First-principles data

Crystal	System	Functional	Remark	Segregation energy from the same defect in bulk TiSi2 (negative if bound) [eV]
diffusion of the Ti vacancy along the coherent interface of C54 TiSi2(001) with O-terminated α-quartz SiO2(0001)	1:1 surface cell match, 0.1° rotation, SiO2 strained by -2.9% and -3.4%, a < b < c setting	PBEsol	the same calculation in r2SCAN missed its lab check; an idealized interface	-1.87